First-principles data

We ran PBEsol ΔSCF on r²SCAN+rVV10 geometries on a surface Mo atom (bonded to O and 10 Mo, and to C of the adsorbate; 1.0 Å below the adsorbate-free surface's top heavy atom; one of 2 alike) beside reacted W(CO)6 (split into C5O5W (on Mo and O) and CO (on Mo)) on Mo(110)-(2×1) with 0.5 ML of O in threefold hollow sites (coverage 0.89 per nm²) (remark: its lab check passed, but had no case like this; other products may be lower) and found that its Mo 3d5/2 XPS peak position on a Fermi-referenced binding-energy scale calibrated with one measured line is 228.00 eV and its EB(Mo 3d5/2) − EB(substrate Mo 3d5/2) is 0.11 eV.